Formula, Space group, Method, Result, expt.
erbium platinum silicide (ErPt2Si2), "I4/mmm, no. 139", DFT (r2SCAN), ρ 12.09 g/cc; energy relative to competing phases 68 meV atom⁻¹; N(EF) 0.52 per eV per atom, -
rhodium selenide (Rh3Se8), "R-3, no. 148", DFT (r2SCAN), ρ 7.16 g/cc; energy relative to competing phases -34 meV atom⁻¹; cohesive energy 3.78 eV atom⁻¹; N(EF) 0.27 per eV per atom, -
Ti4VSn3 intermetallic, "P-31m, no. 162", DFT (r2SCAN), ρ 6.69 g/cc; cohesive energy 4.48 eV atom⁻¹; N(EF) 0.67 per eV per atom, -
lanthanum yttrium copper silicide (LaY2Cu3Si3), "P-6m2, no. 187", DFT (r2SCAN), ρ 5.61 g/cc; energy relative to competing phases 4 meV atom⁻¹; cohesive energy 4.92 eV atom⁻¹; N(EF) 0.39 per eV per atom, -
Tl2O, P-3m1, r2SCAN+rVV10, ρ 10.32 g/cc; energy relative to competing phases -82 meV atom⁻¹; cohesive energy 3.20 eV atom⁻¹, "Tl2O (R-3m): cohesive energy = 2.69 eV per atom (heats of formation); Tl2O (rhombohedral, R-3m): density = 10.36 g/cm³"
Ba2Cu7S6, Amm2, DFT (r2SCAN), ρ 5.43 g/cc; energy relative to competing phases 8 meV atom⁻¹; cohesive energy 4.11 eV atom⁻¹; N(EF) 0.30 per eV per atom, -
thallium samarium gallium selenide (Tl7Sm6GaSe14), "R-3, no. 148", r2SCAN+rVV10, ρ 7.17 g/cc; energy relative to competing phases 47 meV atom⁻¹, -
ThCuAsO, "P4/nmm, no. 129", HSE06+D3, ρ 10.12 g/cc; energy relative to competing phases -83 meV atom⁻¹, -
magnesium hafnium zirconium arsenide (Mg2HfZrAs4), "I-4m2, no. 119", DFT (r2SCAN), ρ 6.22 g/cc; energy relative to competing phases 37 meV atom⁻¹; cohesive energy 4.31 eV atom⁻¹; N(EF) 0.08 per eV per atom, -
Fe2Al, P-3m1, DFT (r2SCAN), ρ 6.24 g/cc; energy relative to competing phases 92 meV atom⁻¹; cohesive energy 4.44 eV atom⁻¹; N(EF) 0.93 per eV per atom, -
TiBH, "R-3m, no. 166", DFT (r2SCAN), ρ 4.23 g/cc; energy relative to competing phases 13 meV atom⁻¹; cohesive energy 5.22 eV atom⁻¹; N(EF) 0.17 per eV per atom, -
Ta2Pt3Se8, Pbam, DFT (r2SCAN), ρ 8.64 g/cc; energy relative to competing phases -52 meV atom⁻¹; cohesive energy 4.81 eV atom⁻¹, -